Calculated properties

the second intermediate in the aqueous cleavage of the Ti-O bond of TiF3-OTi(OH)3 (a cluster model of TiO2) by HCl, 3 further explicit waters, etchant at 1 mol/L, its parts already together, a path on which the metal first binds the new group; at this point: with the bond whole and a new group other than water on the metal by ωB97M-V/SMD//B3LYP-D4 (remark: a structure keeps a stray imaginary mode) → bond order (Wiberg) of the Ti–O linkage to the departing fragment 0.51, Wiberg bond index of the newly formed Ti–Cl bond 0.77
($\bar{1}$11)-oriented monoclinic HfO$_2$ with a hydroxylated surface holding 2.3 terminal OH, 2.3 bridged OH and 2.3 H$_2$O per square nanometre, surface Hf atom (bonded to 6 O, and to F of the adsorbate; 2.4 Å below the adsorbate-free surface's top heavy atom) beside reacted HF (split into F (on Hf) and H (on O)), coverage 0.76 per nm² by PBEsol ΔSCF on r2SCAN+rVV10 geometries (remark: its lab check passed, but had no case like this; its calibration, in a metal, may not carry over; other products may be lower; less sure for a transition metal in a compound) → Hf 4f7/2 core-level binding energy (CLBE, from the surface's pre-adsorption vacuum level, aligned to one measured peak) 20.70 eV
C-type yttrium oxide, Ca–Hf defect pair ($\mathrm{Ca_{Y}}$–$\mathrm{Hf_{Y}}$), charge +1, spin 1/2, on the Y site with 6 O at a mean 2.28 Å and the Y site with 6 O at a mean 2.28 Å, about C1 symmetry, nucleus: Hf with 6 O at 2.06 to 2.21 Å, part of the defect, 5.6 Å from the atom with the most spin by PBEsol on HSE06 geometries → spin-up minus spin-down electron count in the atom's Voronoi cell 0.000 electrons
α-alumina, C–C defect pair ($\mathrm{C_{Al}}$–$\mathrm{C_{O}}$), in its lowest form at each charge by DD-r2SCAN (remark: not checked against measurements) → minimum principal component of the elastic dipole tensor, charge state -3, Fermi level at the valence band maximum (positive for expansion) 6.1 eV, elastic dipole P$_{mid}$ (intermediate eigenvalue, positive for outward expansion of the crystal), charge -3, E$_F$ = VBM 30.5 eV, elastic dipole tensor, max. principal value (q = -3, E$_F$ at VBM, > 0 for expansion) 43.7 eV
α-cristobalite SiO$_2$(101) surface with 4.9 single silanol groups per nm², band of the rock of CH3 bonded to Si (mixed with the antisymmetric Si-C stretch of CH3 bonded to Si; the 2nd highest in wavenumber of 3 such; 2 modes per cell) at the reacting site before the step O-SiMe3* + SiH(NMe2)3 → O-SiH(NMe2)2* + SiMe3(NMe2) (earlier: SiMe3(NMe2) binds at O-H and loses NMe2 as HNMe2), 1.6 nm² cell by r2SCAN+rVV10 → participation of the named motion in the band 58 %
niobium arsenide (I4$_1$md), self-supporting film (orientation (112), thickness 0.68 nm), 6 atomic layers, unlike faces with the top one Nb-terminated, with 3.2 O atoms/nm² adsorbed in an ordered layer on the top face by r2SCAN meta-GGA (remark: magnetic here, unlike the bulk, perhaps spuriously) → relaxed d_1,2 (top layer = 1) 0.275 angstrom, relaxed d_2,3 (top layer = 1) 1.998 angstrom, relaxed d_3,4 (top layer = 1) 0.326 angstrom
amorphous In-Zn-O with In:Zn = 2:1, O atom (bonded to 4 In; 3.49 Å from the defect) at interstitial H (charge -1; as a hydroxyl; nearest metals Zn at 2.4 Å, In at 2.6 Å, In at 2.7 Å, Zn at 2.8 Å and In at 2.9 Å) by LAK on r2SCAN geometries (remark: such values missed their lab check; a learned potential made the glass; it may ionize in a larger cell; metals trap two of the electrons, and in HSE06 such forms are almost never as stable as charge +1; includes a lasting rearrangement of the glass) → nuclear quadrupole coupling constant C_Q of ¹⁷O -2.39 MHz
O vacancy near the SiO$_2$/polar-Al$_{0.25}$Ga$_{0.75}$N interfaces, 1.4 Å into the amorphous SiO2 from interface 1, the metal face, (0001), of Al0.25Ga0.75N against SiO2, at a site bonded to 1 Ga + 2 Si by HISS (remark: one site in one model; a metastable level in HSE06; includes a wider rearrangement of the stack; the carrier is trapped on other atoms nearby; not converged with the cell's size; the same calculation in HSE06 missed its lab check) → +2/+1 trap level above the Al$_{0.25}$Ga$_{0.75}$N valence band edge 3.32 eV, +1/0 trap level above the Al$_{0.25}$Ga$_{0.75}$N valence band edge 3.32 eV